bare (0001) face of ruthenium, (1,3-cyclohexadiene)(p-cymene)ruthenium adsorbed on a full inhibitor layer of (dimethylamino)trimethylsilane (bound by SiMe3(NMe2) → SiC5H14N* + ½ H2; 1.9 per nm²), less one molecule per cell,, 1.57 nm² periodic slab model by transition-state theory on optB88-vdW//r2SCAN+rVV10 (remark: not checked against measurements; with estimated vibrations) -> Arrhenius activation energy of molecular desorption at 250 °C 1.96 eV, log10(k$_{des}$/s⁻¹) for molecular desorption at 150 °C -3.7, log10(k$_{des}$/s⁻¹) for molecular desorption at 250 °C 0.8, log10(k$_{des}$/s⁻¹) for molecular desorption at 350 °C 3.9
bare (110) face of tungsten, trimethylaluminium adsorbed, 1.13 nm² periodic slab model by transition-state theory on r2SCAN+rVV10 -> Arrhenius activation energy of molecular desorption at 250 °C 2.24 eV, log10 of the pre-exponential factor for molecular desorption in s⁻¹ at 250 °C 19.8, log10(k$_{des}$/s⁻¹) for molecular desorption at 150 °C -6.9, log10(k$_{des}$/s⁻¹) for molecular desorption at 250 °C -1.7, log10(k$_{des}$/s⁻¹) for molecular desorption at 350 °C 1.7, log10(k$_{des}$/s⁻¹) for molecular desorption at 450 °C 4.2